Relaxed structures from a DFT study of Al(CH3)2 adsorbed on Al-terminated θ-CuAl2(001) precovered with 2.2 Me-amd per nm²

They can include metastable forms and reference structures, such as a clean host or a free molecule. Learned potentials proposed many of the starting structures, and made any amorphous part.

A slab (Al81C18Cu30H42N8), relaxed in rev-vdW-DF2 with the first 60 atoms held:
179
Lattice="13.5152 0 0 0 13.5152 0 0 0 25" pbc="T T F"
Al 2.275 0.068 6
Al 5.474 0.428 6
Al 13.447 2.275 6
Al 3.131 2.635 6
Al 7.681 2.771 6
Al 10.88 3.131 6
Al 5.338 4.978 6
Al 8.537 5.338 6
Al 13.087 5.474 6
Al 2.771 5.834 6
Al 10.744 7.681 6
Al 0.428 8.041 6
Al 4.978 8.177 6
Al 8.177 8.537 6
Al 2.635 10.384 6
Al 5.834 10.744 6
Al 10.384 10.88 6
Al 0.068 11.24 6
Al 8.041 13.087 6
Al 11.24 13.447 6
Cu 0 0 7.218
Cu 9.461 1.352 7.218
Cu 5.406 2.703 7.218
Cu 1.352 4.055 7.218
Cu 10.812 5.406 7.218
Cu 6.758 6.758 7.218
Cu 2.703 8.109 7.218
Cu 12.164 9.461 7.218
Cu 8.109 10.812 7.218
Cu 4.055 12.164 7.218
Al 3.987 0.924 8.435
Al 7.186 1.284 8.435
Al 11.736 1.419 8.435
Al 1.419 1.779 8.435
Al 9.393 3.627 8.435
Al 12.591 3.987 8.435
Al 3.627 4.122 8.435
Al 6.826 4.482 8.435
Al 1.284 6.33 8.435
Al 4.482 6.69 8.435
Al 9.033 6.826 8.435
Al 12.232 7.186 8.435
Al 6.69 9.033 8.435
Al 9.889 9.393 8.435
Al 0.924 9.529 8.435
Al 4.122 9.889 8.435
Al 12.096 11.736 8.435
Al 1.779 12.096 8.435
Al 6.33 12.232 8.435
Al 9.529 12.591 8.435
Cu 0 0 9.653
Cu 9.461 1.352 9.653
Cu 5.406 2.703 9.653
Cu 1.352 4.055 9.653
Cu 10.812 5.406 9.653
Cu 6.758 6.758 9.653
Cu 2.703 8.109 9.653
Cu 12.164 9.461 9.653
Cu 8.109 10.812 9.653
Cu 4.055 12.164 9.653
Al 0.434 7.991 10.726
Al 2.261 0.077 10.777
Al 5.435 0.409 10.827
Al 13.492 2.292 10.819
Al 3.096 2.642 10.803
Al 7.694 2.817 10.801
Al 10.937 3.147 10.751
Al 5.277 4.988 10.762
Al 13.09 5.463 10.819
Al 2.758 5.834 10.85
Al 10.74 7.673 10.806
Al 5.005 8.199 10.776
Al 8.195 8.523 10.815
Al 2.625 10.399 10.828
Al 5.839 10.721 10.766
Al 10.391 10.872 10.794
Al 0.085 11.259 10.825
Al 8.039 13.048 10.843
Al 11.255 13.419 10.826
Al 8.566 5.376 10.857
Cu 5.314 2.695 12.149
Cu 1.347 4.105 12.14
Cu 6.791 6.768 12.095
Cu 2.744 8.095 12.116
Cu 12.167 9.477 12.121
Cu 8.136 10.753 12.138
Cu 0.035 0.049 12.193
Cu 9.447 1.298 12.182
Cu 10.825 5.474 12.209
Cu 3.999 12.158 12.153
Al 11.815 1.71 12.904
Al 0.975 9.561 12.917
Al 3.59 1.016 12.978
Al 7.047 1.145 12.981
Al 9.354 3.659 13.028
Al 6.807 4.448 13.013
Al 4.521 6.579 12.962
Al 12.595 7.159 12.966
Al 9.883 9.142 12.993
Al 4.412 9.801 12.992
Al 6.327 12.166 13.064
Al 9.842 12.364 13.05
Al 3.555 4.049 13.311
Al 12.659 4.214 13.349
Al 1.791 12.139 13.281
Al 1.611 6.234 13.427
Al 8.894 6.67 13.432
Al 6.95 8.893 13.385
Al 12.482 11.653 13.417
Al 1.071 2.043 13.483
Al 9.524 1.12 14.691
N 1.727 11.892 15.23
H 3.81 12.062 15.185
H 4.687 2.474 15.315
N 3.52 4.21 15.276
N 12.893 4.31 15.278
H 11.478 5.845 15.307
N 2.209 6.152 15.311
N 8.37 6.595 15.339
N 7.331 8.694 15.299
N 12.947 11.427 15.316
N 0.754 2.418 15.387
H 1.175 7.969 15.419
H 6.998 10.756 15.423
H 10.969 10.753 15.449
H 7.061 1.951 15.518
H 9.318 4.737 15.536
H 1.772 0.625 15.636
H 12.033 0.648 15.602
C 7.957 1.453 15.923
C 3.02 5.269 15.924
C 0.623 11.559 15.919
C 3.018 11.88 15.925
C 11.078 1.052 15.97
C 4.447 3.317 15.979
C 0.116 3.44 15.978
C 12.165 5.348 16.006
C 1.856 7.371 16.044
C 7.731 7.597 15.96
C 8.683 5.405 16.133
C 6.961 9.876 16.084
C 11.828 10.917 16.117
H 5.4 3.815 16.235
C 1.358 1.419 16.265
H 2.741 7.998 16.263
H 7.628 0.495 16.361
H 11.261 2.067 16.365
H 7.778 4.826 16.392
H 12.835 6.127 16.411
H 3.227 10.906 16.403
H 5.933 9.818 16.488
H 12.067 9.953 16.598
H 8.341 2.088 16.744
H 3.095 12.67 16.694
H 10.739 0.423 16.815
H 11.564 4.931 16.832
H 0.614 0.965 16.943
H 2.187 1.824 16.871
H 4.016 2.895 16.901
H 7.666 10.061 16.911
H 11.504 11.636 16.888
H 1.333 7.162 16.994
H 9.224 5.649 17.063
C 3.45 5.566 17.341
H 4.145 6.425 17.333
C 7.452 7.479 17.442
C 0.729 11.264 17.396
C 0.215 3.587 17.478
H 0.846 10.178 17.561
H 7.088 6.47 17.682
H 1.206 3.287 17.84
H 0.031 4.617 17.799
H 3.964 4.726 17.813
H 6.699 8.2 17.772
H 13.34 11.579 17.929
H 1.59 11.763 17.852
H 12.99 2.938 17.977
H 2.598 5.85 17.972
H 8.366 7.641 18.037

A slab (Al81C18Cu30H42N8), relaxed in rev-vdW-DF2 with the first 60 atoms held:
179
Lattice="13.5152 0 0 0 13.5152 0 0 0 25" pbc="T T F"
Al 2.275 0.068 6
Al 5.474 0.428 6
Al 13.447 2.275 6
Al 3.131 2.635 6
Al 7.681 2.771 6
Al 10.88 3.131 6
Al 5.338 4.978 6
Al 8.537 5.338 6
Al 13.087 5.474 6
Al 2.771 5.834 6
Al 10.744 7.681 6
Al 0.428 8.041 6
Al 4.978 8.177 6
Al 8.177 8.537 6
Al 2.635 10.384 6
Al 5.834 10.744 6
Al 10.384 10.88 6
Al 0.068 11.24 6
Al 8.041 13.087 6
Al 11.24 13.447 6
Cu 0 0 7.218
Cu 9.461 1.352 7.218
Cu 5.406 2.703 7.218
Cu 1.352 4.055 7.218
Cu 10.812 5.406 7.218
Cu 6.758 6.758 7.218
Cu 2.703 8.109 7.218
Cu 12.164 9.461 7.218
Cu 8.109 10.812 7.218
Cu 4.055 12.164 7.218
Al 3.987 0.924 8.435
Al 7.186 1.284 8.435
Al 11.736 1.419 8.435
Al 1.419 1.779 8.435
Al 9.393 3.627 8.435
Al 12.591 3.987 8.435
Al 3.627 4.122 8.435
Al 6.826 4.482 8.435
Al 1.284 6.33 8.435
Al 4.482 6.69 8.435
Al 9.033 6.826 8.435
Al 12.232 7.186 8.435
Al 6.69 9.033 8.435
Al 9.889 9.393 8.435
Al 0.924 9.529 8.435
Al 4.122 9.889 8.435
Al 12.096 11.736 8.435
Al 1.779 12.096 8.435
Al 6.33 12.232 8.435
Al 9.529 12.591 8.435
Cu 0 0 9.653
Cu 9.461 1.352 9.653
Cu 5.406 2.703 9.653
Cu 1.352 4.055 9.653
Cu 10.812 5.406 9.653
Cu 6.758 6.758 9.653
Cu 2.703 8.109 9.653
Cu 12.164 9.461 9.653
Cu 8.109 10.812 9.653
Cu 4.055 12.164 9.653
Al 2.265 0.027 10.824
Al 5.521 0.427 10.759
Al 13.368 2.284 10.75
Al 3.103 2.623 10.828
Al 7.645 2.769 10.85
Al 10.833 3.124 10.822
Al 5.315 4.976 10.797
Al 8.521 5.317 10.798
Al 13.086 5.467 10.83
Al 2.762 5.805 10.815
Al 10.695 7.674 10.813
Al 0.447 8.007 10.784
Al 5.004 8.183 10.772
Al 5.86 10.737 10.811
Al 10.384 10.925 10.765
Al 0.132 11.223 10.845
Al 8.06 13.095 10.811
Al 11.205 13.471 10.85
Al 8.154 8.538 10.854
Al 2.652 10.368 10.933
Cu 1.302 4.048 12.115
Cu 2.733 8.079 12.139
Cu 12.191 9.421 12.09
Cu 13.447 13.512 12.121
Cu 9.375 1.36 12.18
Cu 5.324 2.753 12.157
Cu 10.8 5.43 12.155
Cu 6.778 6.708 12.151
Cu 8.103 10.848 12.193
Cu 4.098 12.097 12.15
Al 4.432 6.503 12.948
Al 11.944 11.714 12.934
Al 3.937 0.888 12.994
Al 1.401 1.745 12.994
Al 9.194 3.72 12.99
Al 12.473 3.702 13.002
Al 12.486 7.099 13.009
Al 9.902 9.293 12.963
Al 4.529 9.73 13.005
Al 6.429 12.574 12.999
Al 0.914 9.406 13.162
Al 9.002 6.728 13.305
Al 9.447 12.67 13.321
Al 11.558 1.183 13.409
Al 3.464 4.001 13.365
Al 6.604 4.527 13.37
Al 1.524 6.198 13.397
Al 1.874 12.448 13.364
Al 7.149 1.677 13.476
Al 7.039 8.836 13.463
H 10.5 5.398 15.212
N 11.378 0.826 15.33
N 2.971 3.835 15.263
N 6.359 4.374 15.308
N 1.761 5.843 15.314
H 5.899 6.414 15.33
N 8.952 6.804 15.263
H 8.596 10.938 15.257
N 9.702 12.705 15.267
N 6.959 2.111 15.401
H 4.224 2.17 15.442
N 7.4 8.554 15.382
Al 1.387 10.823 15.366
H 13.069 2.046 15.493
H 7.449 0.103 15.623
H 1.126 7.819 15.593
H 6.08 10.166 15.623
C 2.197 4.722 15.907
H 3.484 9.35 15.936
H 12.406 11.521 15.852
C 3.417 2.657 16.008
C 6.604 3.258 16.004
C 5.906 5.566 16.028
C 9.896 5.927 15.963
C 8.232 7.681 15.974
C 9.065 11.607 15.993
C 10.539 13.501 15.952
H 2.615 1.905 16.132
C 12.348 1.549 16.159
C 1.167 6.881 16.166
C 6.574 9.406 16.246
C 7.149 0.942 16.26
H 4.877 5.446 16.411
C 2.936 10.158 16.449
C 13.243 11.12 16.447
H 0.13 6.644 16.468
H 9.377 5.16 16.568
H 10.59 6.487 16.612
H 9.798 11.013 16.567
H 5.769 8.834 16.741
H 3.663 10.96 16.666
H 8.272 11.949 16.683
H 6.213 0.642 16.769
H 12.908 0.869 16.823
H 11.877 2.343 16.767
H 6.572 5.831 16.863
H 12.906 10.167 16.894
H 7.932 1.097 17.021
H 3.81 2.92 17.003
H 7.159 9.929 17.019
H 1.773 7.071 17.067
C 1.798 4.436 17.338
H 13.443 11.821 17.278
H 2.578 9.761 17.416
C 6.521 3.276 17.515
H 1.58 3.368 17.469
C 8.375 7.72 17.479
C 10.561 13.429 17.46
H 0.909 5.005 17.626
H 9.059 8.537 17.769
H 11.384 12.781 17.803
H 10.719 0.909 17.894
H 6.048 2.366 17.903
H 7.539 3.313 17.94
H 5.965 4.136 17.896
H 8.784 6.788 17.88
H 9.626 13.024 17.86
H 2.605 4.694 18.045
H 7.414 7.912 17.969

A slab (Al81C18Cu30H42N8), relaxed in rev-vdW-DF2 with the first 60 atoms held:
179
Lattice="13.5152 0 0 0 13.5152 0 0 0 25" pbc="T T F"
Al 2.275 0.068 6
Al 5.474 0.428 6
Al 13.447 2.275 6
Al 3.131 2.635 6
Al 7.681 2.771 6
Al 10.88 3.131 6
Al 5.338 4.978 6
Al 8.537 5.338 6
Al 13.087 5.474 6
Al 2.771 5.834 6
Al 10.744 7.681 6
Al 0.428 8.041 6
Al 4.978 8.177 6
Al 8.177 8.537 6
Al 2.635 10.384 6
Al 5.834 10.744 6
Al 10.384 10.88 6
Al 0.068 11.24 6
Al 8.041 13.087 6
Al 11.24 13.447 6
Cu 0 0 7.218
Cu 9.461 1.352 7.218
Cu 5.406 2.703 7.218
Cu 1.352 4.055 7.218
Cu 10.812 5.406 7.218
Cu 6.758 6.758 7.218
Cu 2.703 8.109 7.218
Cu 12.164 9.461 7.218
Cu 8.109 10.812 7.218
Cu 4.055 12.164 7.218
Al 3.987 0.924 8.435
Al 7.186 1.284 8.435
Al 11.736 1.419 8.435
Al 1.419 1.779 8.435
Al 9.393 3.627 8.435
Al 12.591 3.987 8.435
Al 3.627 4.122 8.435
Al 6.826 4.482 8.435
Al 1.284 6.33 8.435
Al 4.482 6.69 8.435
Al 9.033 6.826 8.435
Al 12.232 7.186 8.435
Al 6.69 9.033 8.435
Al 9.889 9.393 8.435
Al 0.924 9.529 8.435
Al 4.122 9.889 8.435
Al 12.096 11.736 8.435
Al 1.779 12.096 8.435
Al 6.33 12.232 8.435
Al 9.529 12.591 8.435
Cu 0 0 9.653
Cu 9.461 1.352 9.653
Cu 5.406 2.703 9.653
Cu 1.352 4.055 9.653
Cu 10.812 5.406 9.653
Cu 6.758 6.758 9.653
Cu 2.703 8.109 9.653
Cu 12.164 9.461 9.653
Cu 8.109 10.812 9.653
Cu 4.055 12.164 9.653
Al 0.433 7.99 10.725
Al 2.262 0.077 10.778
Al 5.435 0.409 10.827
Al 13.492 2.292 10.82
Al 3.096 2.641 10.804
Al 7.694 2.817 10.801
Al 10.937 3.147 10.751
Al 5.277 4.988 10.763
Al 13.09 5.462 10.82
Al 10.74 7.672 10.806
Al 5.005 8.198 10.776
Al 8.195 8.523 10.816
Al 2.625 10.398 10.829
Al 5.839 10.72 10.766
Al 10.391 10.872 10.793
Al 0.085 11.259 10.824
Al 8.039 13.049 10.842
Al 11.255 13.419 10.825
Al 8.566 5.376 10.857
Al 2.758 5.834 10.85
Cu 5.315 2.696 12.149
Cu 1.347 4.105 12.14
Cu 6.791 6.769 12.096
Cu 2.744 8.095 12.116
Cu 12.166 9.477 12.12
Cu 8.137 10.753 12.137
Cu 0.035 0.048 12.192
Cu 9.447 1.298 12.182
Cu 10.826 5.473 12.209
Cu 3.998 12.158 12.154
Al 11.815 1.708 12.904
Al 0.974 9.561 12.913
Al 3.593 1.015 12.98
Al 7.046 1.143 12.98
Al 9.356 3.658 13.029
Al 6.808 4.449 13.013
Al 4.522 6.581 12.964
Al 12.593 7.159 12.968
Al 9.883 9.142 12.991
Al 4.415 9.8 12.992
Al 9.842 12.364 13.049
Al 6.327 12.165 13.063
Al 3.555 4.05 13.309
Al 12.66 4.211 13.348
Al 1.79 12.138 13.281
Al 1.608 6.235 13.427
Al 8.895 6.669 13.432
Al 6.953 8.895 13.387
Al 12.48 11.652 13.416
Al 1.074 2.04 13.481
Al 9.524 1.123 14.691
N 1.727 11.882 15.229
H 3.809 12.063 15.185
H 4.75 2.519 15.292
N 3.515 4.206 15.271
N 12.893 4.302 15.278
H 11.475 5.835 15.309
N 2.207 6.151 15.31
N 8.376 6.599 15.341
N 7.348 8.703 15.299
N 12.946 11.419 15.315
N 0.752 2.41 15.385
H 1.255 8.015 15.387
H 7.03 10.769 15.414
H 10.964 10.757 15.447
H 7.069 1.973 15.517
H 9.31 4.734 15.536
H 1.765 0.613 15.633
H 12.031 0.638 15.601
C 7.958 1.464 15.921
C 3.003 5.257 15.925
C 0.624 11.543 15.917
C 3.018 11.868 15.924
C 11.076 1.041 15.971
C 4.451 3.326 15.976
C 0.114 3.43 15.977
C 12.163 5.337 16.008
C 1.865 7.374 16.043
C 7.748 7.609 15.962
C 8.684 5.41 16.135
C 6.995 9.893 16.081
C 11.827 10.906 16.113
C 1.352 1.406 16.262
H 5.371 3.852 16.289
H 2.76 7.954 16.332
H 7.618 0.507 16.355
H 11.261 2.053 16.373
H 7.776 4.838 16.402
H 12.831 6.117 16.414
H 3.232 10.891 16.39
H 5.972 9.844 16.498
H 12.06 9.934 16.581
H 8.347 2.091 16.747
H 3.091 12.651 16.701
H 10.735 0.407 16.812
H 11.562 4.918 16.832
H 0.605 0.951 16.937
H 2.18 1.807 16.871
H 4.004 2.851 16.866
H 7.711 10.078 16.898
H 11.511 11.617 16.895
H 1.267 7.176 16.951
H 9.233 5.652 17.061
C 3.414 5.52 17.354
H 4.256 6.237 17.362
C 7.487 7.502 17.449
C 0.73 11.23 17.39
C 0.209 3.575 17.478
H 0.83 10.14 17.542
H 7.124 6.496 17.702
H 1.193 3.261 17.845
H 0.039 4.608 17.799
H 6.741 8.228 17.783
H 1.6 11.709 17.85
H 3.749 4.613 17.865
H 2.602 5.967 17.939
H 13.347 11.552 17.929
H 12.972 2.937 17.974
H 8.409 7.666 18.031

A slab (Al81C18Cu30H42N8), relaxed in rev-vdW-DF2 with the first 60 atoms held:
179
Lattice="13.5152 0 0 0 13.5152 0 0 0 25" pbc="T T F"
Al 2.275 0.068 6
Al 5.474 0.428 6
Al 13.447 2.275 6
Al 3.131 2.635 6
Al 7.681 2.771 6
Al 10.88 3.131 6
Al 5.338 4.978 6
Al 8.537 5.338 6
Al 13.087 5.474 6
Al 2.771 5.834 6
Al 10.744 7.681 6
Al 0.428 8.041 6
Al 4.978 8.177 6
Al 8.177 8.537 6
Al 2.635 10.384 6
Al 5.834 10.744 6
Al 10.384 10.88 6
Al 0.068 11.24 6
Al 8.041 13.087 6
Al 11.24 13.447 6
Cu 0 0 7.218
Cu 9.461 1.352 7.218
Cu 5.406 2.703 7.218
Cu 1.352 4.055 7.218
Cu 10.812 5.406 7.218
Cu 6.758 6.758 7.218
Cu 2.703 8.109 7.218
Cu 12.164 9.461 7.218
Cu 8.109 10.812 7.218
Cu 4.055 12.164 7.218
Al 3.987 0.924 8.435
Al 7.186 1.284 8.435
Al 11.736 1.419 8.435
Al 1.419 1.779 8.435
Al 9.393 3.627 8.435
Al 12.591 3.987 8.435
Al 3.627 4.122 8.435
Al 6.826 4.482 8.435
Al 1.284 6.33 8.435
Al 4.482 6.69 8.435
Al 9.033 6.826 8.435
Al 12.232 7.186 8.435
Al 6.69 9.033 8.435
Al 9.889 9.393 8.435
Al 0.924 9.529 8.435
Al 4.122 9.889 8.435
Al 12.096 11.736 8.435
Al 1.779 12.096 8.435
Al 6.33 12.232 8.435
Al 9.529 12.591 8.435
Cu 0 0 9.653
Cu 9.461 1.352 9.653
Cu 5.406 2.703 9.653
Cu 1.352 4.055 9.653
Cu 10.812 5.406 9.653
Cu 6.758 6.758 9.653
Cu 2.703 8.109 9.653
Cu 12.164 9.461 9.653
Cu 8.109 10.812 9.653
Cu 4.055 12.164 9.653
Al 7.689 2.799 10.733
Al 2.272 0.027 10.844
Al 13.435 2.265 10.821
Al 3.136 2.601 10.821
Al 10.895 3.119 10.839
Al 5.309 4.971 10.816
Al 8.547 5.307 10.765
Al 13.121 5.487 10.794
Al 2.771 5.827 10.831
Al 10.739 7.693 10.815
Al 0.444 8.053 10.809
Al 5.004 8.197 10.795
Al 8.184 8.535 10.826
Al 5.859 10.762 10.8
Al 10.377 10.892 10.794
Al 11.234 13.453 10.824
Al 5.489 0.427 10.891
Al 2.595 10.375 10.911
Al 0.067 11.241 10.929
Al 8.009 13.092 10.903
Cu 9.477 1.359 12.105
Cu 1.395 4.034 12.118
Cu 10.84 5.367 12.129
Cu 6.772 6.758 12.128
Cu 8.114 10.779 12.102
Cu 4.071 12.101 12.089
Cu 13.471 0.005 12.195
Cu 5.346 2.737 12.161
Cu 2.734 8.095 12.157
Cu 12.112 9.459 12.156
Al 9.11 6.882 12.928
Al 1.657 1.689 13.031
Al 12.627 3.854 13.01
Al 7.084 4.433 12.998
Al 4.483 6.529 12.998
Al 12.499 7.083 12.989
Al 4.461 9.778 13.005
Al 11.761 11.815 13.021
Al 7.295 1.63 13.13
Al 0.864 9.362 13.224
Al 4.261 0.761 13.329
Al 11.65 1.339 13.335
Al 9.893 9.495 13.291
Al 9.229 12.694 13.318
Al 9.659 3.501 13.387
Al 3.548 4.033 13.367
Al 1.543 6.193 13.419
Al 7.027 8.954 13.422
Al 6.288 11.986 13.433
Al 1.923 12.404 13.379
N 7.79 12.774 14.681
N 5.514 13.492 14.664
C 6.925 0.487 14.798
N 9.782 9.222 15.228
H 11.841 9.605 15.243
N 11.408 1.41 15.277
N 10.115 3.361 15.289
N 3.166 3.983 15.287
N 1.746 5.848 15.34
N 7.522 8.621 15.296
H 4.64 2.52 15.408
H 9.316 5.293 15.375
H 5.585 7.826 15.374
Al 1.628 10.683 15.394
H 12.791 13.357 15.351
H 0.78 7.69 15.604
H 4.23 10.07 15.688
H 8.823 11.258 15.702
H 3.865 12.634 15.657
C 10.777 2.388 15.938
C 2.343 4.81 15.945
C 8.706 8.782 15.902
C 8.217 12.14 15.948
C 4.869 13.013 15.908
C 12.184 0.437 16.047
H 6.635 2.247 16.041
C 11.046 9.345 15.956
C 7.206 1.307 16.052
H 8.273 1.579 16.074
C 3.867 2.957 16.055
C 9.622 4.497 16.073
C 6.436 7.985 16.053
C 0.988 6.779 16.185
C 3.284 9.91 16.23
H 3.202 2.134 16.37
H 6.729 6.998 16.45
H 3.172 8.819 16.358
H 5.419 12.191 16.391
H 0.009 6.365 16.495
H 11.342 8.404 16.451
H 8.851 12.822 16.542
H 4.748 0.31 16.645
H 12.863 11.398 16.591
H 7.378 11.812 16.583
H 11.538 13.251 16.605
H 8.735 4.241 16.682
H 10.401 4.917 16.732
H 11.009 10.143 16.717
H 12.88 0.915 16.758
H 4.375 3.369 16.945
H 6.067 8.619 16.876
C 0.347 11.057 16.884
H 6.972 0.777 16.992
H 1.552 7.08 17.083
H 3.404 10.352 17.237
C 10.844 2.418 17.447
C 2.087 4.568 17.415
C 8.862 8.431 17.361
H 9.348 7.445 17.464
H 0.227 10.144 17.495
H 0.785 11.827 17.545
H 2.162 3.503 17.66
H 1.09 4.917 17.706
H 11.748 2.958 17.782
H 10.897 1.406 17.863
H 9.975 2.923 17.88
H 7.903 8.39 17.883
H 9.504 9.159 17.873
H 2.821 5.105 18.04

A slab (Al80C16Cu30H36N8), relaxed in rev-vdW-DF2 with the first 60 atoms held:
170
Lattice="13.5152 0 0 0 13.5152 0 0 0 25" pbc="T T F"
Al 2.275 0.068 6
Al 5.474 0.428 6
Al 13.447 2.275 6
Al 3.131 2.635 6
Al 7.681 2.771 6
Al 10.88 3.131 6
Al 5.338 4.978 6
Al 8.537 5.338 6
Al 13.087 5.474 6
Al 2.771 5.834 6
Al 10.744 7.681 6
Al 0.428 8.041 6
Al 4.978 8.177 6
Al 8.177 8.537 6
Al 2.635 10.384 6
Al 5.834 10.744 6
Al 10.384 10.88 6
Al 0.068 11.24 6
Al 8.041 13.087 6
Al 11.24 13.447 6
Cu 0 0 7.218
Cu 9.461 1.352 7.218
Cu 5.406 2.703 7.218
Cu 1.352 4.055 7.218
Cu 10.812 5.406 7.218
Cu 6.758 6.758 7.218
Cu 2.703 8.109 7.218
Cu 12.164 9.461 7.218
Cu 8.109 10.812 7.218
Cu 4.055 12.164 7.218
Al 3.987 0.924 8.435
Al 7.186 1.284 8.435
Al 11.736 1.419 8.435
Al 1.419 1.779 8.435
Al 9.393 3.627 8.435
Al 12.591 3.987 8.435
Al 3.627 4.122 8.435
Al 6.826 4.482 8.435
Al 1.284 6.33 8.435
Al 4.482 6.69 8.435
Al 9.033 6.826 8.435
Al 12.232 7.186 8.435
Al 6.69 9.033 8.435
Al 9.889 9.393 8.435
Al 0.924 9.529 8.435
Al 4.122 9.889 8.435
Al 12.096 11.736 8.435
Al 1.779 12.096 8.435
Al 6.33 12.232 8.435
Al 9.529 12.591 8.435
Cu 0 0 9.653
Cu 9.461 1.352 9.653
Cu 5.406 2.703 9.653
Cu 1.352 4.055 9.653
Cu 10.812 5.406 9.653
Cu 6.758 6.758 9.653
Cu 2.703 8.109 9.653
Cu 12.164 9.461 9.653
Cu 8.109 10.812 9.653
Cu 4.055 12.164 9.653
Al 2.288 0.088 10.778
Al 5.516 0.432 10.77
Al 13.372 2.282 10.766
Al 3.115 2.655 10.841
Al 7.648 2.771 10.844
Al 10.838 3.12 10.819
Al 5.311 4.976 10.794
Al 8.516 5.312 10.794
Al 13.078 5.448 10.835
Al 2.757 5.808 10.821
Al 10.702 7.666 10.819
Al 0.435 7.978 10.775
Al 5.003 8.181 10.778
Al 8.16 8.534 10.843
Al 5.864 10.731 10.823
Al 10.384 10.924 10.781
Al 0.116 11.224 10.778
Al 8.053 13.095 10.803
Al 2.677 10.363 10.873
Al 11.206 13.464 10.857
Cu 13.457 0.003 12.116
Cu 1.297 4.034 12.117
Cu 6.769 6.706 12.148
Cu 2.709 8.082 12.145
Cu 12.195 9.401 12.097
Cu 4.107 12.099 12.149
Cu 9.379 1.352 12.178
Cu 5.328 2.75 12.157
Cu 10.79 5.425 12.154
Cu 8.105 10.843 12.188
Al 4.423 6.501 12.938
Al 12.012 11.692 12.944
Al 3.924 0.875 13.004
Al 1.425 1.718 12.999
Al 9.195 3.713 12.985
Al 12.467 3.71 13.008
Al 12.489 7.086 13.014
Al 9.891 9.273 12.952
Al 0.956 9.576 13.048
Al 4.486 9.727 13.01
Al 6.439 12.578 12.995
Al 1.773 12.089 13.075
Al 8.983 6.722 13.301
Al 9.488 12.645 13.281
Al 11.568 1.193 13.395
Al 3.461 3.999 13.36
Al 6.604 4.523 13.367
Al 1.511 6.187 13.37
Al 7.012 8.842 13.439
Al 7.155 1.675 13.465
H 10.458 5.403 15.223
H 8.506 10.976 15.2
N 9.755 12.643 15.235
N 11.445 0.748 15.309
N 2.99 3.879 15.27
N 6.375 4.36 15.312
N 1.834 5.916 15.288
H 5.847 6.383 15.335
N 8.915 6.814 15.264
N 7.012 2.107 15.395
N 7.357 8.562 15.367
H 13.103 2.013 15.453
H 4.207 2.189 15.462
H 1.331 7.934 15.5
H 7.532 0.106 15.603
H 6.035 10.171 15.597
C 2.265 4.809 15.91
C 9.083 11.55 15.937
C 10.645 13.376 15.918
C 3.432 2.715 16.038
C 6.657 3.25 16.004
C 5.909 5.541 16.039
C 9.856 5.941 15.97
C 8.189 7.692 15.967
C 12.46 1.423 16.123
C 1.336 7.021 16.113
H 2.615 1.991 16.213
C 6.525 9.412 16.225
C 7.275 0.951 16.251
H 9.798 10.855 16.412
H 4.9 5.39 16.462
H 0.299 6.862 16.463
H 9.335 5.18 16.582
H 10.554 6.502 16.615
H 13.101 0.71 16.669
H 5.717 8.835 16.714
H 8.378 11.909 16.709
H 6.385 0.652 16.836
H 12.017 2.134 16.845
H 6.595 5.837 16.847
H 8.116 1.118 16.947
H 3.865 2.999 17.011
H 1.987 7.21 16.983
H 7.101 9.936 17.003
C 1.919 4.591 17.368
C 10.804 13.152 17.404
C 6.618 3.262 17.517
H 1.654 3.54 17.543
C 8.324 7.739 17.474
H 11.63 12.444 17.595
H 1.072 5.213 17.674
H 8.976 8.581 17.765
H 11.05 0.571 17.923
H 6.082 2.388 17.908
H 7.647 3.205 17.913
H 6.148 4.16 17.923
H 8.761 6.823 17.88
H 9.898 12.736 17.855
H 2.769 4.827 18.03
H 7.353 7.9 17.957
